r2SCAN ΔSCF on r2SCAN+rVV10 geometries gives a surface O atom (bonded to Si, and to Al of the adsorbate; 0.3 Å below the adsorbate-free surface's top heavy atom) beside the adsorbed product of the step O-AlMe(OiPr)* + O3 → O-Al(OiPr)(CH2-OOOH)* (earlier: AlMe2(OiPr) monomer binds at O-H and loses Me as CH4) on α-cristobalite SiO2(101) slab with single (Q3) silanols at a coverage of 4.9 nm⁻² (surface concentration Γ = 0.61 nm⁻²) (remark: its lab check passed, but had no case like this; the product may have lower forms) an O 1s core-electron binding energy (CEBE) from the adsorbate-free substrate's vacuum level on a scale anchored to one measured line of 536.94 eV, an O 1s binding energy shift relative to the substrate peak of -1.04 eV, an initial-state O 1s chemical shift referenced to the substrate signal of -0.93 eV and a ΔBE_final(O 1s) vs. substrate peak of -0.11 eV.
PBEsol ΔSCF on r2SCAN+rVV10 geometries predicts that an O atom (bonded to H and C; accepting an H bond from O) of intact adsorbed hexafluoroacetylacetone (enol) on hydroxylated monoclinic HfO2 (-111) facet with 2.3 terminal OH and 2.3 μ-OH groups per nm² (surface concentration Γ = 0.76 nm⁻²) (remark: its lab check passed, but had no case like this; at best metastable, as a reacted form is lower; a bond of the surface opens) has an O 1s core-electron binding energy (CEBE) from the adsorbate-free substrate's vacuum level on a scale anchored to one measured line of 538.72 eV and an O 1s binding energy shift relative to the substrate peak of 3.38 eV.